Computed values

Compound, Space group, Method, Lowest optical-branch frequency at the BZ center (negative for an imaginary mode) [1/cm]
Sr2ZrPbO6, P4/mmm, PET-OMat-S (machine-learned potential), -174.6
CrFe8W3, No. 156, SevenNet-0 (machine-learned potential), 80.02